{"formula": "a free-standing (010) film of 6 cation layers cut from polar orthorhombic (Pca21) ZrO2", "case": "polar axis c, 2×1 cell, bare, doped with 2 La for Zr and 1 O vacancy per 54 Å² cell, dopants in the middle layers", "xc": "r²SCAN+rVV10", "remark": "not checked against measurements; the doped film is only metastable", "dopant solution energy (source: hexagonal La2O3, sink: monoclinic ZrO2) [eV per La]": 0.007, "magnitude of the dopant-induced change in the vacuum potential step across the slab [eV]": 0.64}